Calculated properties

With PBEsol, we obtain for Al₅P₄As [No. 82] (biaxially strained by -1% in the (001) plane) (remark: without LO-TO splitting) a top optical phonon of 437 cm-1.
With PBEsol, we obtain for ReMoO6 [P4/mmm] (on the lattice of CrMoO6) a density of states within about 0.2 eV of the Fermi level of 0.146 states/eV per atom.